Computed values

We ran MACE-MPA-0 (machine-learned potential) on BaCo<sub>2</sub>Si<sub>2</sub> (I4/mmm, no. 139) and found that its G<sub>VRH</sub> is 40.73 GPa, its E<sub>VRH</sub> is 104.4 GPa, its second-order elastic constant C<sub>11</sub> is 147.5 GPa, its second-order elastic constant C<sub>12</sub> is 35.74 GPa, its second-order elastic constant C<sub>13</sub> is 64.00 GPa and its second-order elastic constant C<sub>33</sub> is 98.29 GPa.